Simulation summary

According to harmonic transition-state theory on r2SCAN+rVV10//rev-vdW-DF2, the reaction MoCp(CO)2* → Mo(CO)2* + (Cp)* on Mo(110) precovered with 11.4 O per nm² (1.75 nm² surface supercell) (remark: the same calculation in rev-vdW-DF2 missed its lab check on clean surfaces' barriers; the layer has a lower arrangement that the search missed; the barrier may be far too high, as the path may not begin at the reactant's lowest pose) has a log10 of the forward rate constant in s⁻¹ (200 °C) of -30.5, a log10 of the forward rate constant in s⁻¹ (300 °C) of -22.5 and a log10 of the forward rate constant in s⁻¹ (400 °C) of -16.8.